TM run on BaSr2Fe2PbO9 [P-3m1] finished: net magnetization = 0.5 μB/atom
hybrid DFT (HSE06) run on Ru2Co3 [Immm] finished: net magnetization = 1.3 μB/atom
PBEsol+SOC run on L21 TiMn2Al, (110) surface, 4.2-Å-thick slab (remark: doubtful) finished: net magnetization = 1.0 μB/atom
HISS run on RuIr8, (110) film, about 12 Å thick ({100} on the underlying cubic axes), with Co for the outermost Ir finished: net magnetization = 1.1 μB/atom